r²SCAN run on CdGa4P4Se (space group R3m, no. 160), +1% uniaxial strain along [0001], other dimensions held finished: energy relative to the unstrained cell = 1.128 meV/atom, uniaxial stress, positive in tension = 1.662 GPa
PET-OMAD-S (machine-learned potential) run on Hf2ZrS6 (space group Cm, no. 8), +1% uniaxial strain along [100] finished: energy relative to the unstrained cell = 0.665 meV/atom, uniaxial stress, positive in tension = 0.999 GPa
PBEsol run on tricalcium tungstate (Ca3WO6) (space group C2/m, no. 12), -1.5% uniaxial strain along [100] finished: energy relative to the unstrained cell = 1.773 meV/atom, uniaxial stress, positive in tension = -2.929 GPa
PET-OMat-S (machine-learned potential) run on Ga3In2Bi5 (space group I-4m2, no. 119), +2.4% biaxial strain in the (100) plane finished: energy relative to the unstrained cell = 7.535 meV/atom, mean in-plane stress, positive in tension = 1.371 GPa
r²SCAN run on wurtzite AlN (space group P63mc), -1% uniaxial strain along [0001] finished: energy relative to the unstrained cell = 1.186 meV/atom, uniaxial stress, positive in tension = -3.390 GPa
PET-MAD-S 1.6+D3(BJ) (machine-learned potential) run on germanium disulfide (GeS2) (space group P4_2/nmc, no. 137), +3.6% shear strain between [100] and [001] finished: energy relative to the unstrained cell = 0.903 meV/atom, shear stress = 0.345 GPa
r²SCAN run on SrCaAl2Si2O8F2 (space group C2, no. 5), -2.25% biaxial strain in the (010) plane, other dimensions held finished: energy relative to the unstrained cell = 11.72 meV/atom, mean in-plane stress, positive in tension = -7.925 GPa
PET-OMat-S (machine-learned potential) run on dicalcium germanide (Ca2Ge) (space group Fm-3m, no. 225), -1.5% biaxial strain in the (001) plane finished: energy relative to the unstrained cell = 3.746 meV/atom, mean in-plane stress, positive in tension = -1.277 GPa
SevenNet-0 (machine-learned potential) run on B2 RhIn, -3% biaxial strain in the (001) plane finished: energy relative to the unstrained cell = 9.576 meV/atom, mean in-plane stress, positive in tension = -2.926 GPa
HSE03 run on GaAl3P2Bi2 (space group R3m, no. 160), -1.5% biaxial strain in the (0001) plane finished: energy relative to the unstrained cell = 4.901 meV/atom, mean in-plane stress, positive in tension = -2.018 GPa
PBEsol run on Li5NBr2 (space group Immm, no. 71), +2.25% shear strain between [010] and [100] finished: energy relative to the unstrained cell = 0.657 meV/atom, shear stress = 0.556 GPa
PET-MAD-S 1.6 (machine-learned potential) run on InAl2N3 (space group Imm2, no. 44), +1% biaxial strain in the (010) plane, other dimensions held finished: energy relative to the unstrained cell = 3.381 meV/atom, mean in-plane stress, positive in tension = 4.393 GPa
LDA run on K4SeSO6 (space group P3m1, no. 156), -3% biaxial strain in the (0001) plane, other dimensions held finished: energy relative to the unstrained cell = 11.22 meV/atom, mean in-plane stress, positive in tension = -3.856 GPa
PET-MAD-S 1.6 (machine-learned potential) run on LaLuV2O8 (space group I-4m2, no. 119), -0.5% biaxial strain in the (001) plane finished: energy relative to the unstrained cell = 0.474 meV/atom, mean in-plane stress, positive in tension = -1.102 GPa
MACE-MPA-0 (machine-learned potential) run on MnPb2 (space group I4/mcm, no. 140), +1.5% shear strain between [110] and [001] finished: energy relative to the unstrained cell = 0.257 meV/atom, shear stress = 0.224 GPa
LDA run on wurtzite gallium phosphide (space group P6_3mc, no. 186), -0.75% biaxial strain in the (10-10) plane finished: energy relative to the unstrained cell = 1.389 meV/atom, mean in-plane stress, positive in tension = -1.512 GPa